Simulation summary

Compound  Space group  Method  Computed band gap [eV]
Mg₅YSiH  P4/nmm  r2SCAN meta-GGA  0.00